Calculations on an ordered monolayer of the phosphonic acid C12H27O3P (R-PO(OH)2 → RPO3* + H2, R = dodecyl) on clean NiAl(110) (4.33 molecules/nm², 1 per cell) with optB88-vdW on rev-vdW-DF2 geometries (remark: not checked against measurements; noisy by about 0.05 eV) yield a bare-surface work function Φ$_0$ of 4.92 eV.

Calculations on $\mathrm{Re_{Nb}}$ in tetragonal Al$_3$Nb (I4/mmm, tetragonal) with PBEsol on r2SCAN geometries (remark: not checked against measurements) yield a dissolution energy of Re with elemental bulk Re and Nb as reference states of 1.26 eV.

With ωB97M-V/C-PCM//B3LYP-D4, we obtain for the aqueous cleavage of the Zn-O bond of Zn(OH)(H2O)2-OZn(OH)(H2O)2 (a cluster model of an oxide of In, Ga, Zn or Sn, such as IGZO or ITO) by HF2⁻ (3 further explicit waters, etchant at 1 mol/L, an alternative to the lowest path found, a path on which the metal first binds the new group) (remark: this method missed its lab check; the metal has fewer neighbors than in many solids, so may react far more easily than its film; the metal may hold too few waters; ωB97M-V's barriers on metals are below measured ones; forms with a further bridge, which can be much lower, were left out) an activation free energy at 25 °C (largest rise from the reactants or any earlier minimum) of 37.0 kJ/mol.

Calculations on O diffusion along the W Σ13(510)[001] symmetric tilt GB (bcc) with DFT-r2SCAN (remark: this method missed its lab check) yield a relative energy of substitutional O, referenced to the most stable O state there of 2.00 eV and an E(O_i) − E(most stable O state there) of 0.00 eV.

Calculations on the band of the C-C stretch of CH bonded to two C and Ru (mixed with the bend of CH bonded to two C and Ru; the higher in wavenumber of 2 such; 2 modes per cell) at the reacting site before the step O-Ru(C5H5)* + H2O + H2O → O-Ru(OH)* + CpH + H2O (earlier: RuCp2 binds at O-H and loses Cp as CpH) on α-cristobalite SiO2(101) with 4.9 single silanols per nm² (1.6 nm² cell) with rev-vdW-DF2 (remark: not checked against measurements) yield an IR band intensity per simulation cell (electric field along the surface normal) of 0.7 km/mol.

Calculations on Si on N's site in wurtzite AlN (P63mc) (charge +1, 2 unpaired electrons) with DFT-PBEsol (remark: from a small supercell, whose images affect the defect strongly; sensitive to a small gap between the defect's levels) yield a k$_{stretch}$(Si–Al) for the 2 nearest Al atoms of 8.6 eV/Å², a k$_{stretch}$(Si–Al) for the 3rd nearest Al of 9.6 eV/Å² and a bond-stretching force constant k between Si and its 4th closest Al atom of 6.8 eV/Å².

With harmonic transition-state theory on optB88-vdW//rev-vdW-DF2, we obtain for CHCHCCHCCHCH* dissociating to CHCHCCHC* + C$_2$H$_2$* on Al/Cu-terminated η2 CuAl(001) in the b < c < a axis convention (remark: the same calculation in rev-vdW-DF2 missed its lab check on barriers) a log10 of the forward rate constant in s⁻¹ at 200 °C of -10.2, a log10 of the forward rate constant in s⁻¹ at 300 °C of -6.1, a log10 of the forward rate constant in s⁻¹ at 400 °C of -3.2 and a 300 °C reverse rate constant per site at unit coverages, log10(k/s⁻¹) of 2.0.

With HSE06 ΔSCF on r2SCAN+rVV10 geometries, we obtain for a surface Al atom (bonded to 5 O; 2.4 Å below the adsorbate-free surface's top heavy atom) beside intact adsorbed AlCl3 on pristine surface of amorphous Al$_2$O$_3$ (adsorbate coverage of 0.90 per nm²) (remark: its lab check passed, but had no case like this; one small patch, and a learned potential made the glass; partly dissociated, with a bond stretched by over 18%; a bond of the surface opens) an Al 2p3/2 CLS relative to the substrate component of 0.47 eV.

Calculations on a Si dangling bond (backed by three Si, a centre of the Pb family) with added H near the interface of Si(001)/SiO$_2$ interface (1.0 Å deep in Si, measured from interface 1) with DFT-HSE06 (remark: one site in one model; a lower structure may be missing; this method missed its lab check) yield a defect binding energy (positive if binding is favorable) relative to H_i placed 7.1 Å inside the Si, with the Fermi energy at the VBM of Si of 2.09 eV, an E$_b$ (relative to H_i at 7.1 Å depth in Si, E$_F$ = E$_V$ + E$_g$/2 of Si, positive if bound) of 2.65 eV and a binding energy relative to interstitial H at a depth of 7.1 Å in the Si (positive if bound) with the Fermi level at the Si conduction band minimum of 2.20 eV.

With HSE06 on r2SCAN geometries, we obtain for an O atom (bonded to 2 In and 1 Ga; 3.36 Å from the defect) at an O vacancy (charge 0; the missing O was bonded to 2 Ga and 1 Zn; nearest metals Ga at 1.3 Å, Zn at 1.9 Å, Ga at 2.7 Å, Zn at 2.8 Å and In at 3.4 Å) in amorphous In-Ga-Zn oxide (In:Ga:Zn = 2:1:2) (remark: such values missed their lab check; a learned potential made the glass; includes a lasting rearrangement of the glass) a C_Q(¹⁷O) of 7.02 MHz.

With r2SCAN+rVV10, we obtain for a surface Ge atom (bonded to H, Si and Ge, and to Mo of the adsorbate; 1.4 Å below the adsorbate-free surface's top heavy atom) beside reacted MoF6 (split into F5Mo (on Ge) and F (on Si)) on Si0.5Ge0.5(100), with OH on each dimer's Si and H on its Ge, on alternate sides of the row (coverage 0.82 per nm²) (remark: one random arrangement of the alloy; other products may be lower) a bond length d(Ge-H) of 1.54 Å, a bond length d(Ge-Si) of 2.40 Å, a d(Ge–Ge) of 2.44 Å and a Ge–Mo bond length to the adsorbate of 2.69 Å.

Calculations on OH⁻ attack on a Si(OH)F$_2$-OSiH$_3$ cluster representing SiO$_2$ with Si–O bond rupture in aqueous medium (A-type (associative) path, +1 explicit H2O, 1 M etchant) with ωB97M-V/SMD//B3LYP-D4 (remark: this method missed its lab check; with so few waters the barrier may be far off) yield a ΔG‡ component at 25 °C from the electronic energy in vacuum of 29.5 kJ/mol, an implicit solvation term in ΔG‡ (25 °C) of 36.0 kJ/mol, a ΔZPVE term in ΔG‡ (25 °C) of -3.4 kJ/mol, a thermal enthalpy contribution to ΔG‡ at 25 °C of -3.0 kJ/mol and a -TΔS term in the Gibbs free energy barrier at 25 °C of 5.6 kJ/mol.

Calculations on cubic Ru (Fm$\bar{3}$m, cubic) ((111)[11$\bar{2}$] shear with a fixed superimposed hydrostatic pressure of 4 GPa, other stresses relaxed to their hydrostatic values, stress and strain in excess of the hydrostatic preload) with DFT-r2SCAN (remark: past the first instability in r2SCAN) yield a ΔH$_{strain}$ at 10.5% shear strain of 71.4 meV/atom, a ΔH$_{strain}$ at 14% shear strain of 125.7 meV/atom, a ΔH$_{strain}$ at 17.5% shear strain of 190.9 meV/atom, a ΔH$_{strain}$ at 21% shear strain of 262.7 meV/atom and a ΔH$_{strain}$ at 24.5% shear strain of 335.1 meV/atom.

Calculations on the band of the antisymmetric Hf-N stretch of N bonded to two C and Hf (mixed with the rock of CH3 bonded to C; rock of CH3 bonded to N; one mode per cell) at the reacting site after the step N-H* + Hf(NEtMe)4 → N-Hf(NEtMe)3* + HNEtMe on NH$_2$/H-terminated Si(100)-(2×1) (one of each per dimer, all NH$_2$ on the same side of the dimer row) (1.2 nm² surface cell) with DFT-PBEsol (remark: the product may have lower forms) yield an ω$_{harm}$ of 549 cm^-1.

Calculations on $\mathrm{C_{Al}}$ in alpha-AlF$_3$ (R$\bar{3}$c, rhombohedral) with DD-RSH-CAM (remark: a further charge may be stable; this method missed its lab check) yield a minimum stable charge q$_{min}$ of -5 e.

With PBEsol on HSE06 geometries, we obtain for the $\mathrm{Li_{Ga}}$-$\mathrm{Cl_{O}}$ complex in monoclinic Ga$_2$O$_3$ (charge 0, spin 1/2, on the Ga site with 4 O at a mean 1.84 Å and the O site with 3 Ga at a mean 1.91 Å, about C1 symmetry, nucleus: Ga with 4 O at 1.82 to 1.89 Å, 1.89 Å from the atom with the most spin) an e²qQ/h for ⁶⁹Ga of -20.6 MHz and a ∫(ρ↑ − ρ↓) dV over the atom's Voronoi cell of -0.003 electrons.